Computed values

compound, symmetry, system, functional, remark, energy of formation [eV/atom]
Y3Sc2GaN6, P2/m, -, DFT-PBEsol, -, -1.53
AuInTe2, P3m1, -, PET-OMat-S (machine-learned potential), -, -0.22
ordered Mo0.5W0.5S1.5Se0.5, Pm, -, MACE-MPA-0 (machine-learned potential), doubtful: it includes the strain energy of another functional's geometry, -0.77
Pd3AuCu4, Pmm2, -, DFT-PBE, doubtful: it includes the strain energy of another functional's geometry, -0.07
Pt2HgTe3, P-3m1, -, MACE-MPA-0 (machine-learned potential), -, -0.37
CoNi2Fe3, P3m1, -, DFT-PBEsol, -, 0.02
LiTiO3, P4mm, -, DFT (r2SCAN), -, -2.44
IrPt3Al4, Pm, -, PBE+SOC, doubtful: it includes the strain energy of another functional's geometry, -0.83
V2PdNiSi2, R3m, -, DFT-PBEsol, -, -0.07
GdV6Pb2Sn4, P6/mmm, -, PBE+U, -, -0.07
SrSnO3, P4/mbm, -, DFT (LDA), doubtful: it includes the strain energy of another functional's geometry, -2.65
Co2NiGaN, P4/mmm, -, DFT (LDA), doubtful: it includes the strain energy of another functional's geometry, -0.31
Pb2SrCl6, I4/mmm, -, DFT (LDA), -, -1.58
ordered Hf0.75Zr0.25N, C2/m, "C2/m-type order, 46% pairs of dissimilar atoms", PET-OMAD-S (machine-learned potential), -, -1.95
CdP2SnS6, -, 2D sheet, DFT-PBE, doubtful: it includes the strain energy of another functional's geometry, -0.35
Cd4Hg2SSe5, P3m1, -, DFT-PBE, -, -0.47
VNb, P21/m, -, PET-OMat-S (machine-learned potential), -, 0.08
CrFeCu4Ge2, R-3m, -, PET-OMat-S (machine-learned potential), -, 0.19
Ba3AsSb, Pm-3m, -, DFT-PBEsol, -, -0.78
W2SeS6O3, Cmmm, -, DFT-PBE, -, -0.34
ScZnTl, P63/mmc, -, DFT-PBEsol, -, -0.27
TlReS4, I41/amd, -, DFT-PBEsol, doubtful: it includes the strain energy of another functional's geometry, -0.22
TaNbP2, P3m1, -, DFT-PBEsol, doubtful: it includes the strain energy of another functional's geometry, -0.13
CoNiCu, Imm2, -, DFT-PBEsol, -, 0.09